First-principles data

| crystal | symmetry | case | functional | remark | result |
|---|---|---|---|---|---|
| NiMo3Se8 | #148 | - | r2SCAN | doubtful; without LO-TO splitting | top optical phonon 227 cm⁻¹ |
| zinc blende indium(III) phosphide | #216 | [110]–[001] shear strain: +2.4% | r2SCAN | - | mean distance to the nearest neighbour 2.547 Å; shortest distance from P to its first shell of neighbours 2.547 Å; longest distance from P to its first shell of neighbours 2.567 Å |
| CuAl | #221 | +2.4% (001) biaxial strain | LDA | - | density of states within about 0.2 eV of the Fermi level 0.283 states/eV per atom; mean Fermi velocity 9.408 10⁵ m/s; mean in-plane stress, positive in tension -1.371 GPa |
| CdHg4Se3Te2 | #44 | +0.8% (001) biaxial strain | HSE06 | - | energy relative to the unstrained cell 0.538 meV/atom; mean in-plane stress, positive in tension 0.354 GPa |